r2SCAN meta-GGA predicts that LaAgCd (P-6m2) (wavelength: 633, thickness: 10) has a lowest plasma energy E_p over electric-field directions of 3.56 eV, an energy width ΔE of the transparent range above the lowest plasmon resonance of 0.00 eV, a reflectance R at λ = 633 nm of 71 %, a plasmonic quality factor −ε_1/ε_2 at 633 nm of 1.01, a CIE 1976 lightness (L*) of 84 and a redness (a*) of 2.

r2SCAN+rVV10 gives YSeS (P4/nmm) a lowest plasma energy E_p over electric-field directions of 0.85 eV, a flat-surface solar absorptance of 43 %, a plasmonic quality factor −ε_1/ε_2 at 633 nm of 0.77, a reflectance R at λ = 633 nm of 66 %, a daylight transmittance at a film thickness of 10 nm of 86 % and a reflectance difference between polarizations at 633 nm of 59 points.

r2SCAN meta-GGA gives Na2Li2Cu4S5 (I-4m2) a lowest plasma energy E_p over electric-field directions of 0.77 eV, a flat-surface solar absorptance of 68 % and an ω_p,mid/ω_p,max (principal values) of 1.

GGA-PBEsol gives Li6HgBi (R-3m) (wavelength: 555, thickness: 10) a lowest plasma energy E_p over electric-field directions of 4.76 eV, an ω_p,mid/ω_p,max (principal values) of 0.98, a reflectance R at λ = 555 nm of 40 %, a plasmonic quality factor −ε_1/ε_2 at 555 nm of 0.00, a CIE 1976 lightness (L*) of 68 and a redness (a*) of -14.

r2SCAN meta-GGA predicts that SrZnBi2 (I4/mmm) (wavelength: 677, thickness: 10) has a lowest plasma energy E_p over electric-field directions of 0.63 eV, an ω_p,mid/ω_p,max (principal values) of 1, a reflectance R at λ = 677 nm of 33 %, a plasmonic quality factor −ε_1/ε_2 at 677 nm of 0.00, a CIE 1976 lightness (L*) of 72 and a redness (a*) of -5.

r2SCAN meta-GGA predicts that ScTiRh5P2 (P4/mmm) (wavelength: 350, thickness: 10) has a lowest plasma energy E_p over electric-field directions of 2.87 eV, a reflectance R at λ = 350 nm of 55 %, a plasmonic quality factor −ε_1/ε_2 at 350 nm of 0.33, a CIE 1976 lightness (L*) of 82, a redness (a*) of 1 and a b* color value (+ yellow, − blue) of 0.00.

r2SCAN+rVV10 predicts that NaAl5Ge (P4/nmm) (wavelength: 633, thickness: 10) has a lowest plasma energy E_p over electric-field directions of 1.00 eV, an ω_p,mid/ω_p,max (principal values) of 1, a reflectance R at λ = 633 nm of 67 %, a plasmonic quality factor −ε_1/ε_2 at 633 nm of 0.00, a CIE 1976 lightness (L*) of 88 and a redness (a*) of -1.

r2SCAN meta-GGA predicts that Ba2Hg2As (R-3m) has a lowest plasma energy E_p over electric-field directions of 0.82 eV, a flat-surface solar absorptance of 55 %, a plasmonic quality factor −ε_1/ε_2 at 555 nm of 0.00, a reflectance R at λ = 555 nm of 47 %, a daylight transmittance at a film thickness of 10 nm of 32 % and a reflectance difference between polarizations at 555 nm of 32 points.

r2SCAN meta-GGA predicts that half-Heusler MgPtSb has a lowest plasma energy E_p over electric-field directions of 6.26 eV, a flat-surface solar absorptance of 40 %, a plasmonic quality factor −ε_1/ε_2 at 633 nm of 1.02, a reflectance R at λ = 633 nm of 54 % and a daylight transmittance at a film thickness of 10 nm of 73 %.

r2SCAN meta-GGA gives KSrTa2O6 (P4/mmm) a lowest plasma energy E_p over electric-field directions of 3.81 eV and a flat-surface solar absorptance of 48 %.

GGA-PBEsol predicts that CaNi2Si2 (I4/mmm) (wavelength: 633, thickness: 10) has a lowest plasma energy E_p over electric-field directions of 5.41 eV, an ω_p,mid/ω_p,max (principal values) of 1, a reflectance R at λ = 633 nm of 51 %, a plasmonic quality factor −ε_1/ε_2 at 633 nm of 0.28, a CIE 1976 lightness (L*) of 73 and a redness (a*) of 3.

r2SCAN meta-GGA predicts that AuZnAl (F-43m) has a lowest plasma energy E_p over electric-field directions of 8.78 eV, a flat-surface solar absorptance of 16 %, a plasmonic quality factor −ε_1/ε_2 at 633 nm of 4.23, a reflectance R at λ = 633 nm of 91 % and a daylight transmittance at a film thickness of 10 nm of 48 %.